First-principles data

Q: What does rev-vdW-DF2 give for the reaction RuOF4* + Zn* → RuOF3* + ZnF* on Ru(0001) (remark: this method puts whole depositions too far uphill)?
A: The surface reaction energy ΔE, each adsorbate in its own cell is -0.53 eV.